Task: estimate the r²SCAN+U result for ZnCrRhO<sub>4</sub> (space group Imma, orthorhombic) (at 300 K).
Answer: phonon frequency below which 50% of the heat is carried 72 cm^-1 and phonon frequency below which 90% of the heat is carried 204 cm^-1

Task: estimate the r2SCAN result for ordered Cd<sub>0.5</sub>Zn<sub>0.5</sub>SiP<sub>2</sub> (space group I-4, tetragonal).
Answer: one-dimensional rms displacement of Cd atoms at 0 K 0.042 Å, one-dimensional rms displacement of Zn atoms at 0 K 0.047 Å, one-dimensional rms displacement of Si atoms at 0 K 0.048 Å and one-dimensional rms displacement of P atoms at 0 K 0.047 Å

Q: What does HSE06 with spin–orbit coupling give for ordered In<sub>1.5</sub>Al<sub>0.5</sub>F<sub>3</sub> (space group Fmmm, orthorhombic)?
A: The intrinsic Seebeck coefficient at 900 K with DOS scattering is -193 μV/K.

Task: estimate the r2SCAN result for thortveitite-type Cd<sub>2</sub>V<sub>2</sub>O<sub>7</sub>.
Answer: first moment of the normalized cadmium partial phonon density of states 122 cm^-1, first moment of the normalized vanadium partial phonon density of states 411 cm^-1 and first moment of the normalized oxygen partial phonon density of states 415 cm^-1